Calculated properties

formula & symmetry & functional & result \\
\hline
NdHf2Rh3Co2 & Pbam & GGA-PBE & E_form -0.42 eV/atom \\
YAl3O6 & C2/m, monoclinic & r²SCAN & average volume per atom 11.4 Å³/atom \\
Zn6SeS2Te3 & P31m & PET-OMat-S (machine-learned potential) & average volume per atom 25.4 Å³/atom \\
Ga2Bi2Te3 & R-3m, rhombohedral & LDA & average volume per atom 27.7 Å³/atom \\